{"compound": "SrAlSbTe4", "space_group": "C2/m", "method": "r2SCAN", "formation enthalpy [eV atom⁻¹]": -0.8}
{"compound": "KMnHO", "space_group": "Pca2₁, no. 29", "method": "HSE06", "calculated bandgap [eV]": 3.5}
{"compound": "Mg₂ZnP₂", "space_group": "P3̄m1, no. 164", "method": "DD-RSH-CAM with spin-orbit coupling", "calculated bandgap [eV]": 1.5}
{"compound": "V₂FePt₃", "space_group": "Cmmm, no. 65", "system": "double counting: fixed, kelvin: 600", "method": "PBEsol+DMFT at 600 K with a fixed double counting", "relative DMFT spectral weight of the magnetic ions at the poorer gap edge (taken as 0 for no gap or a gap set by a wide band) [%]": 0.0}